DFT-PBEsol gives delafossite ScCuO2 [R-3m] (+4.5% isotropic strain within the (0001) plane) an average electron effective mass of 0.70 m₀.